α-Al2O3 in R-3c, N on O's site next to Zr on Al's site, charge +1, spin 1/2, about C1 symmetry, nucleus: Al with 5 O at 1.86 to 2.00 Å and 1 N at 1.91 Å, 1.91 Å from the atom with the most spin by PBEsol on HSE06 geometries → ²⁷Al C_Q -5.25 MHz, site spin magnetisation (Voronoi-cell integration) 0.001 electrons